DFT results

Task: estimate the r²SCAN result for a dilute Cu solute in Nb2B3 (Cmcm) (remark: it replaces B; with a chemical potential of -0.56 eV for the replaced atom).
Answer: solution energy E_sol (elemental solute reference) 1.09 eV

Q: What does r²SCAN give for a dilute Te solute in V5Ge3 (I4/mcm) (remark: it replaces Ge; with a chemical potential of -0.61 eV for the replaced atom)?
A: The solution energy E_sol (elemental solute reference) is 0.58 eV.

Task: estimate the r²SCAN result for a dilute Y solute on Ni's site in Ni3N (P6322) (remark: with a chemical potential of 0.0 eV for the replaced atom).
Answer: solution energy E_sol (elemental solute reference) -0.61 eV

Q: What does r²SCAN give for a dilute Nb solute in GaCaN (P4/nmm) (remark: it replaces Ca; with a chemical potential of -1.28 eV for the replaced atom)?
A: The solution energy E_sol (elemental solute reference) is -1.83 eV.

Task: estimate the r²SCAN result for a dilute Cu solute in AlNb4C3 MAX phase (remark: it replaces Al; with a chemical potential of -0.49 eV for the replaced atom).
Answer: solution energy E_sol (elemental solute reference) 0.28 eV

Task: estimate the r²SCAN result for a dilute Sr substitutional on Ta in delta-tantalum(III) nitride (remark: with a chemical potential of -0.6 eV for the replaced atom).
Answer: solution energy E_sol (elemental solute reference) -1.41 eV

Q: What does r²SCAN give for a dilute P solute in Ir3Si4 (Pnma) (remark: it replaces Si; with a chemical potential of -0.45 eV for the replaced atom)?
A: The solution energy E_sol (elemental solute reference) is 0.20 eV.

Task: estimate the r²SCAN result for a dilute Al solute in SnNiLa (Pnma) (remark: it replaces Sn; with a chemical potential of -0.92 eV for the replaced atom).
Answer: solution energy E_sol (elemental solute reference) -0.31 eV